First-principles data

Al(CH₃)₂ adsorbed on the CH₂CHCH₂-precovered (3.3 nm⁻²), Al/Co-terminated CoAl(110) surface, surface cell area 0.91 nm² / rev-vdW-DF2 / shortest Al-Co distance (adsorbate Al, surface Co) 2.37 Å / shortest Al_ads–Al_surf distance 3.06 Å / Al–C bond length in the adsorbate 2.00 Å / maximum C-H bond length within the adsorbate 1.11 Å